NbTiHfN3 [P-3m1], +1.5% uniaxial strain along [0001] by DFT-PBEsol -> density of states within about 0.4 eV of the Fermi energy 0.398 states/eV per atom, energy difference ΔE with respect to the unstrained lattice 2.284 meV per atom, uniaxial stress (tension positive) 4.575 GPa
Sn3CuAu2 [Cmc2_1], +2% biaxial strain in the (001) plane by DFT-PBE -> density of states within about 0.4 eV of the Fermi energy 0.386 states/eV per atom, average in-plane stress (tensile positive) 2.527 GPa
Co4RuSi10 [Immm], +1.5% biaxial strain in the (001) plane by DFT-PBE -> density of states within about 0.4 eV of the Fermi energy 0.426 states/eV per atom, energy difference ΔE with respect to the unstrained lattice 3.803 meV per atom, average in-plane stress (tensile positive) 2.798 GPa
Ti4ZrHfN6 [C2/m] by PW91 -> density of states within about 0.4 eV of the Fermi energy 0.421 states/eV per atom
SrLaCuO4 [Cmmm], -2.4% biaxial strain in the (001) plane, other dimensions held by DFT-r2SCAN -> density of states within about 0.4 eV of the Fermi energy 0.239 states/eV per atom, energy difference ΔE with respect to the unstrained lattice 17.58 meV per atom, average in-plane stress (tensile positive) -9.079 GPa
Al2B4N5P [P3m1] by r²SCAN+rVV10 -> density of states within about 0.4 eV of the Fermi energy 0.183 states/eV per atom
LiPbTiH6 [P4/nmm] by DFT-PBE -> density of states within about 0.4 eV of the Fermi energy 0.321 states/eV per atom, near-EF spin polarization 71.76 %, maximum local spin moment 0.454 μ_B, energy per atom referenced to the F-43m atomic arrangement 24.48 meV per atom
PbAl2Mn2Si [P4mm], spins ferromagnetic by DFT (LDA) -> density of states within about 0.4 eV of the Fermi energy 0.732 states/eV per atom, near-EF spin polarization -45.57 %, maximum local spin moment 1.388 μ_B
TaWTiC3 [C2/m] by DFT-PBEsol -> density of states within about 0.4 eV of the Fermi energy 0.354 states/eV per atom, energy per atom referenced to the Imm2 atomic arrangement 2.968 meV per atom
Zr3TiZn8 [R3m], +0.75% uniaxial strain along [0001] by DFT-PBEsol -> density of states within about 0.4 eV of the Fermi energy 0.994 states/eV per atom, energy difference ΔE with respect to the unstrained lattice 0.264 meV per atom, uniaxial stress (tension positive) 1.097 GPa
InSb [Cmcm] by DFT-r2SCAN -> density of states within about 0.4 eV of the Fermi energy 0.377 states/eV per atom, ΔE relative to the B1 phase -15.91 meV per atom
MoReO6 [P2_1/m], +2.25% shear strain between [001] and [010] by DFT-PBE -> density of states within about 0.4 eV of the Fermi energy 0.175 states/eV per atom, energy difference ΔE with respect to the unstrained lattice 4.054 meV per atom, shearing stress 4.153 GPa
In6N5P [P3m1] by DFT-PBE (remark: doubtful) -> density of states within about 0.4 eV of the Fermi energy 0.062 states/eV per atom
P [Cmce], at 2 GPa by r²SCAN+rVV10 -> density of states within about 0.4 eV of the Fermi energy 0.096 states/eV per atom
Sn4CdMgO6 [P3m1] by DFT-PBE -> density of states within about 0.4 eV of the Fermi energy 0.201 states/eV per atom
FeGeSi [Fmmm] by TPSS -> density of states within about 0.4 eV of the Fermi energy 0.384 states/eV per atom, maximum local spin moment 1.184 μ_B